1. Be3HgS4 (space group P-43m): MACE-MPA-0 (machine-learned potential) longitudinal speed of sound in a polycrystal 5.297 km/s, transverse speed of sound in a polycrystal 2.903 km/s, elastic Debye temperature 374.2 K
2. Ca6HfSe6S2 (space group I4/mmm): PBEsol longitudinal speed of sound in a polycrystal 4.651 km/s, transverse speed of sound in a polycrystal 2.756 km/s, elastic Debye temperature 308.1 K
3. Ca3ZnCd3 (space group Imm2): PBEsol longitudinal speed of sound in a polycrystal 3.490 km/s, transverse speed of sound in a polycrystal 1.887 km/s, elastic Debye temperature 211.7 K
4. Sr2AgBi (space group Fm-3m): MACE-MPA-0 (machine-learned potential) longitudinal speed of sound in a polycrystal 2.629 km/s, transverse speed of sound in a polycrystal 1.496 km/s, elastic Debye temperature 153.9 K
5. V2Pd5 (space group C2/c): PBEsol longitudinal speed of sound in a polycrystal 5.252 km/s, transverse speed of sound in a polycrystal 2.460 km/s, elastic Debye temperature 341.5 K
6. In2Ga2AlP4Sb (space group Pm): MACE-MPA-0+D3(BJ) (machine-learned potential) longitudinal speed of sound in a polycrystal 5.042 km/s, transverse speed of sound in a polycrystal 2.580 km/s, elastic Debye temperature 298.9 K
7. Ti2Co7 (space group Fmmm): r²SCAN (remark: doubtful) longitudinal speed of sound in a polycrystal 6.005 km/s, transverse speed of sound in a polycrystal 3.155 km/s, elastic Debye temperature 459.1 K
8. BeHg3Te4 (space group P-43m): PBEsol longitudinal speed of sound in a polycrystal 3.028 km/s, transverse speed of sound in a polycrystal 1.528 km/s, elastic Debye temperature 162.5 K
9. PdPt3Si4 (space group Pm): PBEsol longitudinal speed of sound in a polycrystal 5.082 km/s, transverse speed of sound in a polycrystal 2.594 km/s, elastic Debye temperature 352.4 K
10. Ba2CoN2 (space group C2/m): PBEsol longitudinal speed of sound in a polycrystal 3.364 km/s, transverse speed of sound in a polycrystal 1.787 km/s, elastic Debye temperature 221.2 K
11. hawleyite (CdS): rVV10 longitudinal speed of sound in a polycrystal 4.090 km/s, transverse speed of sound in a polycrystal 1.839 km/s, elastic Debye temperature 208.5 K; vs experimental value: CdS (P63mc): longitudinal speed of sound 4.47 km/s, transverse speed of sound 1.8 km/s (300 K), Debye temperature 216 K (calorimetric, low-temperature limit, T = 0; Mn impurity present)
12. MgZrRhZn (space group F-43m): MACE-MPA-0 (machine-learned potential) longitudinal speed of sound in a polycrystal 4.894 km/s, transverse speed of sound in a polycrystal 2.543 km/s, elastic Debye temperature 327.5 K
13. TiAuAl (space group F-43m): PET-OMat-S+D3(BJ) (machine-learned potential) longitudinal speed of sound in a polycrystal 4.916 km/s, transverse speed of sound in a polycrystal 2.635 km/s, elastic Debye temperature 332.7 K
14. LiVTiSe4 (space group Cm): PBEsol longitudinal speed of sound in a polycrystal 3.739 km/s, transverse speed of sound in a polycrystal 2.222 km/s, elastic Debye temperature 273.6 K
15. FePtNi (space group C2): PBEsol longitudinal speed of sound in a polycrystal 5.038 km/s, transverse speed of sound in a polycrystal 2.539 km/s, elastic Debye temperature 365.8 K
16. NbV5Ni2 (space group P-4m2): PBEsol longitudinal speed of sound in a polycrystal 6.741 km/s, transverse speed of sound in a polycrystal 3.588 km/s, elastic Debye temperature 509.1 K